Q: What does HSE give for interstitial H atom in the vicinity of the a-HfO₂/a-InGa₃Zn₂O₈ interface (amorphous InGa₃Zn₂O₈ layer, 0.9 Å away from interface 1, bonded to 1 oxygen atom(s) when the charge is +1 and 1 when it is -1) (remark: one site in one model; the H stays a proton, with its electrons on the stack's own atoms; this method missed its lab check)?
A: The Fermi contact coupling of 115In at the atom carrying the most spin, charge state 0 is 4647.9 MHz.

Task: estimate the HSE result for an O vacancy near the interface of amorphous HfO2 on amorphous InGaZnO4 (2.4 Å into the amorphous InGaZnO4 from interface 1, at a site bonded to 1 Ga + 2 In + 1 Zn) (remark: one site in one model; this method missed its lab check).
Answer: Fermi contact coupling of 115In at the atom carrying the most spin, charge state +1 6934.3 MHz

Task: estimate the HSE result for interstitial H atom in the vicinity of the a-SiO₂/a-InGaZnO₄ interface (amorphous InGaZnO₄ layer, 1.9 Å away from interface 2, bonded to 1 oxygen when the charge is +1 and to 1 zinc when it is -1) (remark: one site in one model; the H stays a proton, with its electrons on the stack's own atoms; this method missed its lab check).
Answer: Fermi contact coupling of 115In at the atom carrying the most spin, charge state 0 4681.2 MHz